Simulation summary

Formula & Space group & Case & Theory & Result \\
\hline
Sc$_{4}$SbS$_{2}$ & No. 63 & -1.5% (001) biaxial strain & HISS & DOS within ~0.4 eV of E$_{F}$ 0.372 states/eV per atom; strain energy per atom 4.485 meV/atom; average in-plane stress (tensile positive) -2.460 GPa \\
ordered ReSe1.25Te0.75 & P3m1, #156 & - & r2SCAN+D3(BJ) & DOS within ~0.4 eV of E$_{F}$ 0.788 states/eV per atom \\
Fe$_{2}$Y$_{4}$Cd$_{3}$ & No. 10 & ferromagnetic order & DFT-r2SCAN & DOS within ~0.4 eV of E$_{F}$ 0.682 states/eV per atom; spin polarisation in the vicinity of the Fermi level -11.40 %; maximum site-projected spin moment 2.137 Bohr magnetons \\
AlW$_{5}$Ti$_{6}$ & No. 71 & uniaxial strain ∥ [100]: +3%, transverse dimensions constant & DFT-r2SCAN & DOS within ~0.4 eV of E$_{F}$ 1.071 states/eV per atom; strain energy per atom 10.57 meV/atom; axial stress under uniaxial loading (tensile positive) 7.482 GPa \\